Computed values

HSE06 run on cubic FeCo2Si [Fm-3m], substitutional zinc impurity at the iron site, substitution level 1/8 finished: density of states within about 0.4 eV of the Fermi energy = 0.124 states/eV per atom, spin polarization near the Fermi level = 82.55 %, total spin magnetic moment of the cell = 42 μB, maximum site-projected spin moment = 3.263 μB
HSE06 run on orthorhombic TiCuGe [Pnma], substitutional arsenic impurity at the germanium site, x_As = 25% finished: density of states within about 0.4 eV of the Fermi energy = 0.460 states/eV per atom
N12 run on orthorhombic Zn2MoHf2 [Cmmm], substitutional titanium impurity at the molybdenum site, substitution level 1/7 finished: density of states within about 0.4 eV of the Fermi energy = 0.821 states/eV per atom
LDA run on hexagonal SnNi3 [P63/mmc], substitutional indium impurity at the tin site, substitution level 1/6 (remark: doubtful: the average over energy may be far from the value at the Fermi level itself, and can even change the other way) finished: density of states within about 0.4 eV of the Fermi energy = 0.909 states/eV per atom
r2SCAN+rVV10 run on Ba3ScFe2O9 [P-3m1] finished: density of states within about 0.4 eV of the Fermi energy = 0.174 states/eV per atom, spin polarization near the Fermi level = 60.86 %, maximum site-projected spin moment = 2.967 μB
LDA run on rhombohedral TaZr3Te8 [R-3m] finished: density of states within about 0.4 eV of the Fermi energy = 0.456 states/eV per atom
r2SCAN+SOC run on tetragonal AuCaBa2 [P4mm], substitutional lanthanum impurity at the barium site (9-fold site), substitution level 1/16 finished: density of states within about 0.4 eV of the Fermi energy = 0.972 states/eV per atom
TASK run on trigonal Zn2Cu2Ca3Sb4 [P-3m1] finished: density of states within about 0.4 eV of the Fermi energy = 0.025 states/eV per atom
HISS run on Sc3PdGe3 [C2/m] finished: density of states within about 0.4 eV of the Fermi energy = 0.305 states/eV per atom
r2SCAN+SOC run on cubic RuWGe2 [Fm-3m], neutral tungsten antisite on the germanium site, 32-atom simulation cell finished: density of states within about 0.4 eV of the Fermi energy = 0.907 states/eV per atom
r2SCAN run on tetragonal Pd9Ti2Mg [P4/mmm], neutral palladium-site vacancy (site 3 of 4), 48-atom simulation cell finished: density of states within about 0.4 eV of the Fermi energy = 0.537 states/eV per atom
HSE03 run on TaNb2CN2 [P3m1], neutral Nb vacancy (site 1 of 4), 48-atom cell finished: density of states within about 0.4 eV of the Fermi energy = 0.262 states/eV per atom
HSE12s run on triclinic Zn4Cu7Ni [P-1], substitutional gold impurity at the copper site (next to 7 Cu, 2 Ni and 3 Zn), substitution level 1/14 finished: density of states within about 0.4 eV of the Fermi energy = 0.236 states/eV per atom
r2SCAN+rVV10 run on tetragonal Al8Fe4Ca [I4/mmm], neutral aluminum-site vacancy (10-fold site), 26-atom simulation cell finished: density of states within about 0.4 eV of the Fermi energy = 0.485 states/eV per atom, spin polarization near the Fermi level = -31.49 %, total spin magnetic moment of the cell = 16.4 μB, maximum site-projected spin moment = 2.302 μB
rMS-RPBEl run on rhombohedral BiYLaTe [R3m], substitutional bromine impurity at the tellurium site, substitution level 1/7 finished: density of states within about 0.4 eV of the Fermi energy = 0.491 states/eV per atom
PBEsol run on monoclinic Ge4Si9C [Cm] finished: density of states within about 0.4 eV of the Fermi energy = 0.081 states/eV per atom
PBEsol run on Co4Al3Ge [Pmmm], Fe substituting for Co (next to 8 Al), 1 in 16 finished: density of states within about 0.4 eV of the Fermi energy = 0.537 states/eV per atom, spin polarization near the Fermi level = 18.58 %, total spin magnetic moment of the cell = 4.216 μB, maximum site-projected spin moment = 0.450 μB
PBEsol run on kotulskite (PdTe) [P63/mmc], As substituting for Te, 1 in 24 (remark: doubtful) finished: density of states within about 0.4 eV of the Fermi energy = 0.418 states/eV per atom
optB88-vdW run on tetragonal Bi2AuY [P4/mmm], substitutional tin impurity at the bismuth site, substitution level 1/16 finished: density of states within about 0.4 eV of the Fermi energy = 0.473 states/eV per atom
BEEF-vdW run on Np3Se4 [I-43d] finished: density of states within about 0.4 eV of the Fermi energy = 1.847 states/eV per atom, spin polarization near the Fermi level = 98.21 %, maximum site-projected spin moment = 4.125 μB
PBEsol run on monoclinic Sn2Ti2S5Se3 [Cm], neutral tin antisite on the selenium site (next to 2 Sn and 1 Ti), 24-atom simulation cell finished: density of states within about 0.4 eV of the Fermi energy = 0.247 states/eV per atom
r2SCAN+SOC run on hexagonal Mo5Ge3C [P63/mcm] finished: density of states within about 0.4 eV of the Fermi energy = 0.695 states/eV per atom
LDA run on orthorhombic CoRh5Mo2 [Amm2] finished: density of states within about 0.4 eV of the Fermi energy = 0.845 states/eV per atom, maximum site-projected spin moment = 0.001 μB
r2SCAN run on monoclinic Al4Ru6SiGe [C2/m] finished: density of states within about 0.4 eV of the Fermi energy = 0.540 states/eV per atom, mixing enthalpy with respect to Cmmm Ru3Al2Si and Cmmm Ru3Al2Ge = 2.860 meV atom⁻¹